Simulation summary

| Formula | Case | Method | Remark | Result |
|---|---|---|---|---|
| bare (110) face of molybdenum | reaction Mo(MeCp)(CO)2(NO) → O* + C8H7MoNO2* (Mo(MeCp)(CO)2(NO) = dicarbonyl(methylcyclopentadienyl)(nitrosyl)molybdenum) at a full inhibitor layer of acetic acid (bound by AcOH → C2H3O* + O* + ½ H2; 3.9 per nm²), less one molecule per cell,, 1.54 nm² supercell | r2SCAN+rVV10 | not checked against measurements; an unconfirmed saddle | TS energy relative to separated reactants -4.28 eV; shift of the transition-state energy by the inhibitor, inhibited less uninhibited surface, each at its best site 2.50 eV |
| amorphous InGaZnO4 (cooled at 3 K/ps) | Zn atom (bonded to 4 O; 2.61 Å from the defect) at interstitial H (charge +1; as a hydroxyl; nearest metals In at 2.6 Å, Zn at 2.6 Å, In at 2.6 Å, Ga at 2.7 Å and Zn at 2.9 Å) | r2SCAN meta-GGA | such values missed their lab check; a learned potential made the glass; includes a lasting rearrangement of the glass | ⁶⁷Zn NMR quadrupolar coupling parameter C_Q 16.6 MHz; electric field gradient asymmetry parameter 0.52 |
| interstitial H near the interface of SiO2 with the ±c faces of 4H-SiC | 4.7 Å into the 4H-SiC from interface 2, the C face, (000-1), of 4H-SiC against SiO2, bonded to 1 C + 1 Si at charge +1, bonded to 3 Si at charge -1 | HSE06 hybrid DFT | one site in one model; this method missed its lab check | effective U for charge state 0 -1.13 eV |
| aqueous cleavage of the Si-O bond of Si(OH)3-OB(OH)3⁻ (a cluster model of borosilicate glass) by HF with H3O⁺ | associative reaction path, 1 M etchant as a preformed complex, 3 added explicit waters | r2SCAN-D4/SMD//B3LYP-D4 | this method missed its lab check; in ωB97M-V/SMD it lies below a neighboring minimum, so is no barrier from that side | Gibbs free energy of the second transition state (H transfer) relative to the separated reactants at 25 °C -11.0 kJ mol⁻¹; ΔG(isolated reactants → H-transfer TS4) at 25 °C -13.8 kJ mol⁻¹ |